Simulation summary

crystal; symmetry; method; result
Ca2Pt3O8; R-3m, no. 166; HSE06; calculated band gap 2.91 eV
Pa-3 CoS2(100) on I41/amd In2S3(001); -; r²SCAN+rVV10; "shortest distance across 2.74 Å; interface dipole -0.409 eV"